DFT results

r2SCANh run on Al31 Ge16 S16 Sb1 (P2) finished: atomic volume = 22 Å³/atom
HSEsol run on Ag2 B1 In1 S4 (I-4) finished: computed band-gap energy = 2.1 eV
r²SCAN run on clinopyroxene-type lithium metavanadate finished: magnetization M = 0.0 μ_B/atom
r²SCAN run on SrTiN2 (P4/nmm) finished: B_0 = 131 GPa
r²SCAN run on BaWN3 (P21/c) finished: magnetization M = 0.0 μ_B/atom
r2SCAN+U run on Ruddlesden-Popper Sr3Fe2O6 finished: computed band-gap energy = 2.3 eV
the study of doping limits (r2SCAN+rVV10, against HSE06's band edges) run on Ag2 Al2 Se1 Te3 (C2) finished: n-type dopability limit below the conduction-band minimum (CBM) = 0.982 eV, E_pin(p-type) − E_VBM = -0.08 eV
r2SCAN+rVV10 run on AgMg2InS4 (Cm) finished: density ρ = 3.56 g/cc, energy above the lowest-energy combination of other phases = 51 meV/atom, cohesive energy = 3.79 eV/atom
GGA-PBEsol run on Ni5 Si3 Y2 (Ibam), compare: elements finished: PBEsol band gap = 0.00 eV
r²SCAN run on C2 Ta2 Ti1 (C2/c) finished: ΔE_f = -0.7 eV/atom
r²SCAN run on W8Cr (I4/mmm), dilute Mn solute finished: solution energy of Mn = 0.13 eV, Mn solution enthalpy at saturation = 0.13 eV, volume change per Mn solute atom = 1.3 Å^3
r2SCAN+rVV10 run on AuIn32As7P24 (Cmm2), (111) surface finished: surface energy = 0.8 J/m2
r²SCAN run on Co1 Ir1 (P-6m2), spin polarization neglected finished: density ρ = 16.88 g/cc, cohesive energy = 5.66 eV/atom, electronic density of states at the Fermi level N(E_F) = 2.069 per eV per atom
r2SCAN+U+rVV10 run on Ga2 Mn3 O8 (C2/m), (100) slab finished: surface energy = 1.1 J/m2
r2SCAN+rVV10 run on Ag7 Co1 S8 Sb8 (P1) finished: maximum local magnetic moment = 1.76 μ_B, magnetization = 0.00 T, ferromagnetic stabilization energy relative to the lowest competing magnetic order = -6 meV per magnetic atom
r²SCAN run on In8 Mo12 O47 (P1) finished: ΔE_f = -2.0 eV/atom